Computed values

[PBE] Cu4CoNiSn2 [C2/m], 2 + 2 superlattice: average bond length from Ni to its 12 closest atoms = 2.691 Å, average bond length from Co to its 12 closest atoms = 2.691 Å
[PBEsol] Co4NiPtCu2 [P2/m, No. 10], superlattice period 1 + 1: average bond length from Ni to its 12 closest atoms = 2.492 Å, average bond length from Pt to its 12 closest atoms = 2.558 Å